PbMo(BO3)2 (R-3) by HSE06 => sizes of the largest moments within atomic spheres (Mo) 1.15 μB
F$_6$MgMoRb (Imma) by HSE06 => sizes of the largest moments within atomic spheres (Mo) 1.74 μB
CuO$_8$V$_3$ (Cm) by HSE06 => sizes of the largest moments within atomic spheres (Cu) 0.76 μB, sizes of the largest moments within atomic spheres (V) 0.53 μB
Cd$_3$Na$_4$O$_8$Pa (R$\bar{3}$m) by HSE06 => sizes of the largest moments within atomic spheres (O) 0.32 μB